DFT results

With DFT-HSE06, we obtain for indium on the arsenic site near the HfO2/indium-terminated InAs(001) interface (8.2 Å into the InAs from interface 1, the upper cation-terminated (001) face of InAs against HfO2, site bonded to 4 In) (remark: one site in one model; a metastable level; includes a wider rearrangement of the stack; its depth differs with its charge; this method missed its lab check; includes rebonding) a trap energy ET − Ev in InAs band-edge reference, vertical transition +3 → +4 of -0.57 eV, an E_rel (q: +3 → +4, after the vertical transition) of 0.58 eV and a ΔQ between the relaxed geometries of charge states +4 and +3 of 29.6 amu^½ Å.